Q: What does GFN1-xTB (tight binding) give for Ge₃Si₈C (P3m1)?
A: The lowest zone-centre optic mode frequency (negative when imaginary) is -30.57 cm-1.

Task: estimate the TASK result for scandium dioxide (C2/m) (+2.4% biaxial strain in the (001) plane).
Answer: theoretical lowest direct bandgap 4.533 eV

Task: estimate the hybrid DFT (HSE06) result for GaAl2BP4 (Imm2) (remark: doubtful: it includes the strain energy of another functional's geometry).
Answer: formation energy -0.06 eV per atom

Task: estimate the PET-OMat-S (machine-learned potential) result for Tl₂NbBr₄I₂ (I4/mmm) (remark: without LO-TO splitting).
Answer: highest-frequency Γ mode without LO–TO splitting 230 cm-1

Q: What does PBEsol+SOC give for FrCrSe2 (R-3m)?
A: The theoretical Eg is 0.68 eV.

Q: What does HSE06+D3(BJ) give for CuZnInO₃ (P3m1)?
A: The theoretical Eg is 0.00 eV.

Task: estimate the hybrid DFT (HSE06) result for HfTiRh6 (P4/mmm) (-2.4% biaxial strain in the (001) plane) (remark: doubtful).
Answer: strain energy Es 22.20 meV atom⁻¹

Q: What does RPA@PBEsol give for Fe₃Zn (Fm3̄m) (remark: doubtful: it includes the strain energy of another functional's geometry)?
A: The formation energy is 0.02 eV per atom.

Task: estimate the HSE12s result for WSBr4 (P-1) (on the lattice of WSCl4).
Answer: theoretical Eg 1.81 eV

Task: estimate the LMBJ result for ordered GaSe₀.₅S₀.₅ (Cm) (-1% uniaxial strain along [100]).
Answer: theoretical Eg 2.12 eV

Task: estimate the vdW-DF-cx result for cobalt diboride (Pmmn) (remark: doubtful: it includes the strain energy of another functional's geometry).
Answer: formation energy -0.15 eV per atom

Q: What does DFT (PBEsol) give for ZrTiVN₃ (P3m1) (-4.5% biaxial strain in the (11-20) plane, other dimensions held)?
A: The DOS within ~0.2 eV of EF is 0.462 states/eV per atom, the strain energy Es is 98.93 meV atom⁻¹ and the mean in-plane stress (negative in compression) is -39.49 GPa.

Q: What does DFT (PBEsol) give for Ni5Sn2 (P4/mmm)?
A: The lowest zone-centre optic mode frequency (negative when imaginary) is 100.2 cm-1.

Task: estimate the hybrid DFT (HSE06) result for TiAg₂Al (Fm3̄m).
Answer: incompressibility 123 GPa

Q: What does DFT-LDA give for AgCu₈ (R3̄) (remark: doubtful: it includes the strain energy of another functional's geometry)?
A: The formation energy is 0.06 eV per atom.

Task: estimate the EAM (force field) result for FeCo5Pd (R3m) (-2.4% uniaxial strain along [11-20]).
Answer: strain energy Es 3.462 meV atom⁻¹ and uniaxial stress (tension positive) -4.148 GPa

Q: What does DFT (r2SCAN) give for Cu₅Au₅Sn₂ (P2) (at 10 GPa)?
A: The DOS within ~0.4 eV of EF is 0.265 states/eV per atom.

Task: estimate the DFT-LDA result for ordered Ga₀.₅Al₀.₃₇₅In₀.₁₂₅As₀.₇₅Sb₀.₂₅ (Cm) (remark: doubtful: the gap is so narrow that the bands may be crossed or inverted).
Answer: theoretical lowest direct bandgap 0.136 eV

Q: What does hybrid DFT (HSE06) give for Cs₂Rb₂KCuSb₂ (R3̄m) (-1% biaxial strain in the (10-10) plane)?
A: The strain perpendicular to the (101̄0) plane is 0.747 %.

Q: What does SOGGA give for BaHfP₂ (P4/nmm) (on the lattice of BaTiP2)?
A: The DOS within ~0.2 eV of EF is 0.075 states/eV per atom.

Q: What does HISS give for V2Sn2S7Se (P3m1) (at 1 GPa)?
A: The net spin moment is 0.18 μ_B/atom.

Task: estimate the DFT (r2SCAN) result for Ta₃Cu₅ (P4/mmm) (+0.8% biaxial strain in the (001) plane).
Answer: theoretical Eg 0.00 eV

Q: What does PBE0 give for Ga₅InP₄Sb₂ (Pmm2)?
A: The theoretical Eg is 1.62 eV.

Q: What does HSE06+D3 give for GeH3Cl (Cmc21) (at 1 GPa)?
A: The theoretical lowest direct bandgap is 6.180 eV.

Q: What does v2-sregTM give for MnPtGe (P6₃/mmc)?
A: The DOS within ~0.2 eV of EF is 0.526 states/eV per atom, the spin polarization near EF is -29.60 % and the max. atomic spin moment ms is 3.467 μB.

Task: estimate the DFT (r2SCAN) result for MgCdZn2Te4 (I-4m2).
Answer: V/N 25.5 Å^3/atom

Q: What does DFT (r2SCAN) give for Hf4IrRh3As4 (P-43m)?
A: The formation energy is -1.08 eV per atom.

Q: What does hybrid DFT (HSE06) give for Ba6SnO8 (Fm-3m) (on the lattice of Sr6SnO8)?
A: The theoretical Eg is 2.78 eV.

Q: What does HSE06+D3(BJ) give for C₆H₂Br₄ (P2₁/c)?
A: The me* is 1.47 m0.

Q: What does DFT (r2SCAN) give for Zr₅Cu₂In (I4/mmm)?
A: The V/N is 19.8 Å^3/atom.

Task: estimate the DFT (PBEsol) result for potassium hexafluorostannate (P3̄1m).
Answer: V/N 17.8 Å^3/atom

Q: What does hybrid DFT (HSE06) give for Rh₂Cu₂Zn (R3̄m)?
A: The DOS within ~0.2 eV of EF is 0.473 states/eV per atom.